Formula; Case; Functional; Remark; TS W···Cl distance (bond cleavage) [angstrom]; net Bader charge on the adsorbate in the activated complex [e]; Zero-point energy contribution to the forward activation barrier [eV]
the reaction WO2Cl2* → WO2Cl* + Cl* on Si-terminated tetragonal WSi2(112) precovered with 8.0 Cl per nm²; 1.24 nm² cell; rev-vdW-DF2; "the layer has a lower arrangement that the search missed; the saddle has no imaginary mode on a rigid slab; the surface itself rearranges; the layer rearranges into a higher form than its reference, and a lower one may exist; may include a further rebuilding of the surface"; 3.25; -2.78; -0.01